orthorhombic copper germanium selenide / PBEsol (remark: without LO-TO splitting) / ω$_{max}$(Γ) 263 cm-1
In$_{5}$As$_{4}$P (space group Imm2, No. 44) / GFN1-xTB (tight binding) / compression modulus 55 GPa
AlGaAsSb (space group P3m1, No. 156), -2.4% biaxial strain in the (0001) plane / r²SCAN+D4 / cell volume per atom 25 Å³/atom
Ti3GaC2 (space group P63/mmc) / PBEsol / compression modulus 173 GPa